DFT results

compound; system; theory; remark; electronic dielectric constant along a; optical dielectric constant along the b axis; optical-frequency dielectric constant for E ∥ c
perovskite SrTiO3 with 1 Na for Sr and 1 F for O in 4 formula units; lowest arrangement found, stress-free, space group Cm, pseudocubic axes a ≤ b ≤ c; DFT (LDA); the same calculation in PBEsol on the r2SCAN+rVV10 structure missed its lab check; 5.91; 5.45; 5.90
rutile TiO2; (100) film at +1% biaxial strain, space group C2/m, the ideal rutile cell's axes; PBEsol on r²SCAN+rVV10 geometries; "this method missed its lab check; its symmetry isn't settled"; 7.38; 7.55; 8.89
perovskite SrTiO3 with 1 Zn and 2 Ta both substituting for Ti per 4 formula units; most favorable arrangement found, cell and ions relaxed, space group P-1, referred to pseudo-cubic axes a ≤ b ≤ c; DFT (LDA); the same calculation in PBEsol on the r2SCAN+rVV10 structure missed its lab check; 5.18; 5.17; 5.19
Ruddlesden-Popper phase Sr3Hf2O7; (001) film at 0% biaxial strain, space group Cmc21, the ideal Ruddlesden-Popper cell's axes a ≤ b; DFT (LDA); the same calculation in PBEsol on the r2SCAN+rVV10 structure missed its lab check; 4.24; 4.24; 4.21
MgO:Be (rock salt, 1 Be_Mg in 16 f.u.); (001) film clamped to the lattice of NbN, space group Cm, pseudocubic axes a ≤ b; DFT-PBEsol; the same calculation in PBEsol on the r2SCAN+rVV10 structure missed its lab check; 3.30; 3.30; 3.17
TiO2:Al,Sb (rutile, 1 Al_Ti + 1 Sb_Ti in 16 f.u.); lowest arrangement found, stress-free, space group Fmm2, the ideal rutile cell's axes a ≤ b; DFT-PBEsol; the same calculation in PBEsol on the r2SCAN+rVV10 structure missed its lab check; 6.74; 6.74; 8.12
anatase TiO2:Sb,N (1 Sb replacing Ti, 1 N replacing O, 8-formula-unit cell); stress-free Cm phase, most stable arrangement tested, ideal anatase frame with a ≤ b; DFT-PBEsol; the same calculation in PBEsol on the r2SCAN+rVV10 structure missed its lab check; 6.38; 6.76; 6.32
Ruddlesden-Popper Ca2TiO4; (001) film at -2% biaxial strain, space group Pbca, the ideal Ruddlesden-Popper cell's axes a ≤ b; DFT-PBEsol; the same calculation in PBEsol on the r2SCAN+rVV10 structure missed its lab check; 5.21; 5.21; 4.85
anatase TiO2:Al,Cl (2 Al replacing Ti, 2 Cl replacing O, 8-formula-unit cell); lowest-energy arrangement identified, zero stress, space group P-1, ideal anatase cell setting with a ≤ b; DFT (LDA); the same calculation in PBEsol on the r2SCAN+rVV10 structure missed its lab check; 5.21; 5.26; 4.81
Al-substituted SrHfO3 perovskite (2 Al replacing Hf, 1 O vacancy, 8-f.u. cell); lowest arrangement found, stress-free, space group Amm2, pseudocubic axes a ≤ b ≤ c; PBEsol on r²SCAN+rVV10 geometries; this method missed its lab check; 4.27; 4.27; 4.27
8-formula-unit anatase TiO2 cell containing 1 substitutional Gd_Ti and 1 interstitial H_i; energetically preferred among sampled configurations, mechanically free, P1 structure, axes a ≤ b of the anatase parent cell; DFT (LDA); the same calculation in PBEsol on the r2SCAN+rVV10 structure missed its lab check; 5.94; 6.32; 5.69
rutile cell of 16 TiO2 formula units in which zirconium replaces 1 of the titanium atoms; stress-free, space group Fmmm, the ideal rutile cell's axes a ≤ b; PBEsol on r²SCAN+rVV10 geometries; "this method missed its lab check; its symmetry isn't settled"; 7.23; 7.23; 8.59
perovskite CaTiO3 with 1 Ca vacancy and 1 O vacancy in 8 formula units; lowest arrangement found, stress-free, space group P1, pseudocubic axes a ≤ b ≤ c; DFT-PBEsol; "the same calculation in PBEsol on the r2SCAN+rVV10 structure missed its lab check; functionals give different space groups"; 5.80; 5.75; 5.58
(110)-oriented rock-salt MgO/CaO superlattice; 2 and 2 cation planes in turn, stress-free, space group Pmmn, pseudocubic axes a ≤ b; PBEsol on r²SCAN+rVV10 geometries; this method missed its lab check; 3.62; 3.62; 3.69
perovskite SrTiO3 with 1 Sc for Ti and 1 Nb for Ti in 8 formula units; lowest arrangement found, stress-free, space group P1, pseudocubic axes a ≤ b ≤ c; DFT-PBEsol; "the same calculation in PBEsol on the r2SCAN+rVV10 structure missed its lab check; functionals give different space groups"; 5.84; 5.82; 5.64
NaTaO3 crystallized in a perovskite lattice; biaxially strained (001) film, ε = -1%, Pnma structure, pseudocubic axes apc ≤ bpc; PBEsol on r²SCAN+rVV10 geometries; this method missed its lab check; 5.28; 5.28; 5.29
TiO2:Y,Ta (rutile, 1 Y_Ti + 1 Ta_Ti in 8 f.u.); most stable of the configurations tested, unstressed, monoclinic Cm, axes as in ideal rutile with a ≤ b; PBEsol on r²SCAN+rVV10 geometries; this method missed its lab check; 6.25; 6.25; 7.25
anatase TiO2 with 2 Ga for Ti and 2 Sb for Ti in 8 formula units; lowest arrangement found, stress-free, space group P2, the ideal anatase cell's axes a ≤ b; DFT (LDA); the same calculation in PBEsol on the r2SCAN+rVV10 structure missed its lab check; 5.09; 5.09; 5.15
8-formula-unit anatase TiO2 cell containing 2 substitutional In_Ti and 2 interstitial Li_i; energetically preferred among sampled configurations, mechanically free, P1 structure, axes a ≤ b of the anatase parent cell; PBEsol on r²SCAN+rVV10 geometries; this method missed its lab check; 5.58; 5.44; 5.29
Ruddlesden-Popper Sr4Ti3O10 with 2 Al for Ti and 1 O vacancy in 2 formula units; lowest arrangement found, stress-free, space group Amm2, the ideal Ruddlesden-Popper cell's axes a ≤ b; DFT-PBEsol; the same calculation in PBEsol on the r2SCAN+rVV10 structure missed its lab check; 4.93; 4.93; 4.85
anatase-type TiO2 with Ti-site co-doping by 1 La and 1 P per 8 formula units; energetically preferred among sampled configurations, mechanically free, P1 structure, axes a ≤ b of the anatase parent cell; PBEsol on r²SCAN+rVV10 geometries; "this method missed its lab check; the anatase cell is probably only metastable; the anatase cell is partly reconstructed"; 5.46; 4.79; 4.77
oxygen-deficient Er-doped rutile TiO2 (2 Ti-site Er and 1 O vacancy in 8 f.u.); lowest-energy configuration found, zero stress, space group Imm2, ideal rutile axes a ≤ b; DFT (LDA); the same calculation in PBEsol on the r2SCAN+rVV10 structure missed its lab check; 5.48; 5.48; 6.05
perovskite SrTiO3:Sc,F (1 Sc_Ti + 1 F_O per 8 f.u.); most stable configuration found, fully relaxed, monoclinic Cm, pseudocubic a ≤ b ≤ c; DFT-PBEsol; the same calculation in PBEsol on the r2SCAN+rVV10 structure missed its lab check; 5.82; 5.82; 5.44
anatase TiO2:Lu,F (1 Lu replacing Ti, 1 F replacing O, 8-formula-unit cell); lowest arrangement found, stress-free, space group Cmm2, the ideal anatase cell's axes a ≤ b; DFT (LDA); the same calculation in PBEsol on the r2SCAN+rVV10 structure missed its lab check; 5.82; 6.26; 5.67